Computed values

| Crystal | System | Functional | Remark | Result |
|---|---|---|---|---|
| pseudomorphic Al0.25Ga0.75N layer on a GaN(0001) substrate | Ga atom (bonded to 3 N at 1.94 Å; 2.0 Å from the defect's centre; 3.5 Å into the Al0.25Ga0.75N from the interface at the N face (000-1) of GaN) at an N vacancy (charge +1; 4.1 Å into the Al0.25Ga0.75N from the interface at the N face (000-1) of GaN) in a stack | PBEsol ΔSCF on HSE06 geometries | atoms' shifts narrowly missed their lab check; one small model of the interface; the alloy is an ordered stand-in | XPS binding-energy shift of Ga 2p from the same atom's defect-free value 0.47 eV; Ga 2p core-level shift in the initial-state approximation, with respect to the same atom in the absence of the defect 0.88 eV; final-state (screening) contribution to the Ga 2p binding energy shift relative to the same atom in the defect-free structure -0.41 eV |
| amorphous gallium zinc oxide with an atomic Ga:Zn ratio of 5:1 | Ga atom (neighbours O at 1.92, 1.96, 1.99 and 2.06 Å; H at 1.60 Å; nearest metal Ga at 2.87 Å; 1.6 Å from the defect) at interstitial H (charge -1; as H on metal; nearest metals Ga at 1.6 Å, Zn at 2.0 Å, Ga at 3.1 Å, Zn at 3.1 Å and Zn at 3.2 Å) | r2SCAN ΔSCF | not checked against measurements; a learned potential made the glass; usually not the lowest form at this charge; includes a lasting rearrangement of the glass; without the cell's charged background, about 0.2 eV higher per unit of positive charge | ΔBE(Ga 2p) relative to the Ga mean in the defect-free film -0.31 eV |
| amorphous multicomponent oxide with In, Ga and Zn cations in a mole ratio of 1:4:1 | Ga atom (with a share of the trapped electrons; neighbours O at 1.86, 1.87 and 2.03 Å; nearest metal Ga at 2.60 Å; 2.44 Å from the defect) at interstitial H (charge -1; as a hydroxyl; nearest metals Ga at 2.4 Å, Ga at 2.4 Å, Ga at 2.5 Å, In at 2.6 Å and Ga at 2.8 Å) | LAK ΔSCF on r2SCAN geometries | not checked against measurements; a learned potential made the glass; metals trap two of the electrons, and in HSE06 such forms are almost never as stable as charge +1; includes a lasting rearrangement of the glass; without the cell's charged background, about 0.2 eV higher per unit of positive charge | ΔBE(Ga 2p) relative to the Ga mean in the defect-free film -0.51 eV |
| amorphous gallium zinc oxide with an atomic Ga:Zn ratio of 1:1 | Ga atom (with a share of the trapped electrons; neighbours O at 1.87, 1.88 and 2.03 Å; H at 1.99 Å; nearest metal Zn at 2.40 Å; 1.72 Å from the defect) at an O vacancy holding one H (charge -1; as H on metal; the missing O was bonded to 2 Ga and 1 Zn; nearest metals Ga at 1.7 Å, Ga at 2.0 Å, Zn at 2.2 Å, Ga at 3.6 Å and Ga at 3.6 Å) | LAK ΔSCF on r2SCAN geometries | not checked against measurements; a learned potential made the glass; metals trap two of the electrons; without the cell's charged background, about 0.2 eV higher per unit of positive charge | ΔBE(Ga 2p) relative to the Ga mean in the defect-free film -0.54 eV |
| Al2O3/GaN(0001) | Ga atom (bonded to 2 O at 1.90 to 2.04 Å and 2 N at 1.92 to 1.93 Å; bonded to the added O; 0.8 Å into the GaN from the interface at the Ga face (0001) of GaN) at an N vacancy with added O (charge +1; 1.5 Å into the GaN from the interface at the Ga face (0001) of GaN) in a stack | HSE06 ΔSCF | atoms' shifts narrowly missed their lab check; one small model of the interface; the glass has partly ordered | XPS binding-energy shift of Ga 2p from the same atom's defect-free value 0.93 eV |
| amorphous multicomponent oxide with In, Ga and Zn cations in a mole ratio of 2:3:1 | Ga atom (neighbours O at 1.91, 1.92 and 2.04 Å; H at 1.53 Å; nearest metal Ga at 3.15 Å; 1.53 Å from the defect) at an O vacancy with one H 2.5 Å away (charge -1; as H on metal; the missing O was bonded to 2 Ga and 1 Zn; the metals nearest to the vacant site are Ga at 1.4 Å, Zn at 1.6 Å, Ga at 2.9 Å, Ga at 3.4 Å and Zn at 3.4 Å) | r2SCAN ΔSCF | not checked against measurements; a learned potential made the glass; metals trap two of the electrons, and in HSE06 such forms are almost never as stable as charge +1; without the cell's charged background, about 0.2 eV higher per unit of positive charge | ΔBE(Ga 2p) relative to the Ga mean in the defect-free film 0.26 eV |
| amorphous gallium zinc oxide with an atomic Ga:Zn ratio of 1:2 | Ga atom (neighbours O at 1.84, 1.86 and 1.87 Å; H at 1.66 Å; nearest metal Zn at 2.71 Å; 1.66 Å from the defect) at an O vacancy holding one H (charge +1; as H on metal; the missing O was bonded to 1 Ga and 2 Zn; nearest metals Ga at 1.7 Å, Zn at 1.9 Å, Zn at 3.3 Å, Zn at 3.3 Å and Ga at 3.3 Å) | r2SCAN ΔSCF | not checked against measurements; a learned potential made the glass; without the cell's charged background, about 0.2 eV higher per unit of positive charge | ΔBE(Ga 2p) relative to the Ga mean in the defect-free film 0.65 eV |
| amorphous In-Ga oxide (In:Ga = 2:1) | Ga atom (neighbours O at 1.86, 1.86 and 1.88 Å; H at 1.56 Å; nearest metal Ga at 3.04 Å; 1.56 Å from the defect) at an O vacancy with one H 2.8 Å away (charge -1; as H on metal; the missing O was bonded to 2 In and 2 Ga; the metals nearest to the vacant site are In at 1.8 Å, Ga at 1.9 Å, In at 2.2 Å, Ga at 2.5 Å and Ga at 3.6 Å) | HSE06 ΔSCF on r2SCAN geometries | not checked against measurements; a learned potential made the glass; metals trap two of the electrons, and in HSE06 such forms are almost never as stable as charge +1; includes a lasting rearrangement of the glass; without the cell's charged background, about 0.2 eV higher per unit of positive charge | ΔBE(Ga 2p) relative to the Ga mean in the defect-free film -0.41 eV |
| amorphous indium gallium oxide with an atomic In:Ga ratio of 1:5 | Ga atom (neighbours O at 1.81, 1.81, 1.83 and 1.91 Å; nearest metal Ga at 2.83 Å), no defects, quench #6 | HSE06 ΔSCF on r2SCAN geometries | not checked against measurements; a learned potential made the glass | ΔBE(Ga 2p) relative to the Ga mean in the defect-free film -0.13 eV |
| am-Ga2O3 | Ga atom (with a share of the trapped electrons; neighbours O at 1.90, 1.94 and 1.96 Å; nearest metal Ga at 2.45 Å; 2.54 Å from the defect) at interstitial H (charge -1; as a hydroxyl; nearest metals Ga at 2.4 Å, Ga at 2.5 Å, Ga at 2.7 Å, Ga at 2.9 Å and Ga at 3.2 Å) | HSE06 ΔSCF on r2SCAN geometries | not checked against measurements; a learned potential made the glass; metals trap two of the electrons; includes a lasting rearrangement of the glass; without the cell's charged background, about 0.2 eV higher per unit of positive charge | ΔBE(Ga 2p) relative to the Ga mean in the defect-free film -0.48 eV |
| amorphous gallium zinc oxide with an atomic Ga:Zn ratio of 2:1 | Ga atom (with a share of the trapped electrons; neighbours O at 1.87, 1.92 and 1.98 Å; nearest metal Ga at 2.45 Å; 1.82 Å from the defect) at an O vacancy holding one H (charge -1; as H on metal; the missing O was bonded to 3 Ga; nearest metals Ga at 1.7 Å, Ga at 1.8 Å, Ga at 2.2 Å, Zn at 2.9 Å and Ga at 3.1 Å) | HSE06 ΔSCF on r2SCAN geometries | not checked against measurements; a learned potential made the glass; metals trap two of the electrons; without the cell's charged background, about 0.2 eV higher per unit of positive charge | ΔBE(Ga 2p) relative to the Ga mean in the defect-free film -0.23 eV |
| amorphous gallium zinc oxide with an atomic Ga:Zn ratio of 1:5 | Ga atom (with a share of the trapped electrons; neighbours O at 1.89, 1.90 and 2.06 Å; nearest metal Zn at 2.42 Å; 3.33 Å from the defect) at interstitial H (charge -1; as a hydroxyl; nearest metals Ga at 2.4 Å, Zn at 2.4 Å, Zn at 2.8 Å, Zn at 3.0 Å and Zn at 3.1 Å) | HSE06 ΔSCF on r2SCAN geometries | not checked against measurements; a learned potential made the glass; metals trap two of the electrons, and in HSE06 such forms are almost never as stable as charge +1; includes a lasting rearrangement of the glass; without the cell's charged background, about 0.2 eV higher per unit of positive charge | ΔBE(Ga 2p) relative to the Ga mean in the defect-free film -0.47 eV |